DD-PBE0 on HSE06 geometries gives Si on C's site next to interstitial H in 4H-SiC (space group P63mc) (4H polytype, charge 0, spin 1/2, on the hexagonal site of C, about Cs symmetry, nucleus: C with 4 Si at 1.87 to 1.89 Å, 3.61 Å from the atom with the most spin) (remark: this charge is never the stable one) a carbon-13 contact hyperfine coupling of 40.0 MHz, a ¹³C anisotropic hyperfine parameter b (A∥ = a + 2b) of 3.96 MHz and a net spin within the atom's Voronoi cell of 0.043 electrons.
PBEsol on HSE06 geometries predicts that Al on C's site in C (space group Fd-3m) (charge +1, spin 1, about C3v symmetry, nucleus: C with 3 C at 1.51 Å and 1 Al at 1.76 Å, 2.93 Å from the atom with the most spin) (remark: probably depends on the cell's size) has a carbon-13 contact hyperfine coupling of -1.61 MHz, a ¹³C anisotropic hyperfine parameter b (A∥ = a + 2b) of -0.35 MHz and a net spin within the atom's Voronoi cell of 0.009 electrons.